DFT results

Boltzmann equation in r²SCAN gives Ho3GaO6 (Cmc21) a relative coherence contribution to the lattice thermal conductivity at 300 K (r2SCAN) of 5.82 %, an anisotropy factor κ_lat(max)/κ_lat(min) at T = 300 K from the BTE with the r2SCAN meta-GGA of 1.56, a lowest principal lattice thermal conductivity at 300 K from the phonon Boltzmann equation with r2SCAN force constants of 4.81 W m⁻¹ K⁻¹, a mean fractional phonon linewidth ⟨Γ/ω⟩ at T = 300 K from r²SCAN of 1.8 % and a κl,avg (300 K, phonon BTE, r2SCAN) of 5.96 W m⁻¹ K⁻¹.
Boltzmann equation in r²SCAN predicts that Ga3AlO6 (R-3) has a relative coherence contribution to the lattice thermal conductivity at 300 K (r2SCAN) of 5.56 %, an anisotropy factor κ_lat(max)/κ_lat(min) at T = 300 K from the BTE with the r2SCAN meta-GGA of 1.25, a lowest principal lattice thermal conductivity at 300 K from the phonon Boltzmann equation with r2SCAN force constants of 11.49 W m⁻¹ K⁻¹, a mean fractional phonon linewidth ⟨Γ/ω⟩ at T = 300 K from r²SCAN of 1.6 % and a κl,avg (300 K, phonon BTE, r2SCAN) of 12.43 W m⁻¹ K⁻¹.
Boltzmann equation in r²SCAN gives Na8SnO6 (P63cm) a relative coherence contribution to the lattice thermal conductivity at 300 K (r2SCAN) of 16.4 %, an anisotropy factor κ_lat(max)/κ_lat(min) at T = 300 K from the BTE with the r2SCAN meta-GGA of 1.02, a lowest principal lattice thermal conductivity at 300 K from the phonon Boltzmann equation with r2SCAN force constants of 3.11 W m⁻¹ K⁻¹, a mean fractional phonon linewidth ⟨Γ/ω⟩ at T = 300 K from r²SCAN of 3.8 % and a κl,avg (300 K, phonon BTE, r2SCAN) of 3.15 W m⁻¹ K⁻¹.
Boltzmann equation in r²SCAN predicts that Y2CuGe4O12 (P-1) has a relative coherence contribution to the lattice thermal conductivity at 300 K (r2SCAN) of 11.17 % and a mean fractional phonon linewidth ⟨Γ/ω⟩ at T = 300 K from r²SCAN of 2.1 %.